Computed values

[r²SCAN] Cs2AuCdO (P-1), neutral Au antisite on the Cd site (AuCd), vs. pure elements, 30 atoms/cell: formation energy = 0.62 eV
[PBEsol+D3(BJ)] CaAu2Al (R-3m): density of states within about 0.2 eV of the Fermi level = 0.457 states/eV per atom, mean Fermi velocity = 7.842 10⁵ m/s
[r²SCAN+D3(BJ)] Hf3ZrS8 (C2/m), As substituting for S (site 4 of 4), 6.25% As: lattice constant a = 24.18 Å, lattice constant b = 3.643 Å, lattice constant c = 6.314 Å, mean distance from the doped site to its 3 nearest neighbours = 2.672 Å, change in volume per atom = -0.412 %
[r²SCAN] beta-YF3-type GdF3, (010)-oriented surface, thickness t = 10.4 Å: ionization energy = 9.31 eV
[PBEsol] FeCo2Ga (Fm-3m), Sb substituting for Co, 1 in 16: substitution energy = 3.14 eV
[GW (G0W0 from r²SCAN)] BeCd2O3 (Cmc21), Hg substituting for Cd (HgCd), site fraction 1/16: calculated widest gap near the Fermi level = 1.694 eV, calculated gap between filled and empty levels = 1.694 eV
[PBEsol] FePd6In (P4/mmm), Cd substituting for In (CdIn), site fraction 1/4: lattice constant a = 3.904 Å, lattice constant c = 7.757 Å, mean distance from the doped site to its 12 nearest neighbours = 2.805 Å, change in volume per atom = -0.176 %
[HSE06] BaMgAuZn (R3m): density of states within about 0.4 eV of the Fermi level = 0.487 states/eV per atom
[r²SCAN] auricupride (AuCu3), Ag substituting for Cu (AgCu), site fraction 1/24: lattice constant a = 3.755 Å, mean distance from the doped site to its 12 nearest neighbours = 2.712 Å, change in volume per atom = 1.461 %
[PBEsol] Cs3RbSr4Sb4 (I4mm): formation energy = -0.80 eV/atom
[r²SCAN] Ti3AlC2 (P63/mmc), Mg substituting for Ti (MgTi) (6-fold site), site fraction 1/24: substitution energy = 3.59 eV
[PBEsol] Ba2OsH6 (Fm-3m), neutral Os vacancy, 36-atom cell: net spin moment of the cell = 2 μB, largest spin moment on one atom = 0.516 μB